| Crystal | Space group | Functional | ΔHf [eV/atom] |
|---|---|---|---|
| HoTm5N6 | C2/m | r2SCAN | -2.12 |
| Mg3Ir5Si2 | P4/mbm | r2SCAN | -0.55 |
| AgCuPu2O8 | P-1 | r2SCAN+U | -1.84 |
| LiCrP2O7 | P21 | r2SCAN+U | -2.54 |
| LaRhAl5 | P4/mmm | r2SCAN | -0.58 |
| Sc3Zn4Sn2 | C2/m | r2SCAN | -0.47 |
| Sc3Ni8Sb | R3m | r2SCAN | -0.42 |
| LaAgBr4 | C2/m | r2SCAN+rVV10 | -1.58 |
| elpasolite Cs2NaErF6 | - | r2SCAN | -3.63 |
| Ba5Pt2Ge | I4/mcm | r2SCAN | -0.70 |
| SrLaAgS3 | P21/m | r2SCAN+rVV10 | -1.90 |
| Pr2Co7B3 | P6/mmm | r2SCAN | -0.18 |
| K4CuGe2O7 | P-1 | r2SCAN | -1.73 |
| CsAg3Br6 | P1 | r2SCAN+rVV10 | -0.68 |
| TlBaNpS4 | I4mm | r2SCAN+rVV10 | -1.50 |
| Sc5AuGa4 | P4/mmm | r2SCAN | -0.68 |
| MnH2Cl4 | C2/m | r2SCAN+U+rVV10 | -1.01 |
| GdPtSn | P-62m | r2SCAN | -1.14 |
| PbYCuSe3 | Cmcm | r2SCAN | -1.19 |
| Ba6Ag3O | Cmc21 | r2SCAN | -0.68 |
| marrite (AgPbAsS3) | - | r2SCAN | -0.35 |
| TlZnPuTe3 | Cmcm | r2SCAN+rVV10 | -0.86 |
| TiV2O6 | C2/m | r2SCAN+U | -2.65 |
| Na3N | P6/mmm | r2SCAN | 0.21 |